Simulation summary

Calculations on Y2C2Te (space group No. 15) with r²SCAN+rVV10 yield a compression modulus of 80 GPa.
With DFT-PBEsol, we obtain for V2InC (space group No. 194) a compression modulus of 171 GPa.
With r²SCAN+D4, we obtain for Hg2SiO4 (space group Pbcn) a compression modulus of 36 GPa.
With DFT-PBEsol, we obtain for NiAs-type NiBi a compression modulus of 107 GPa.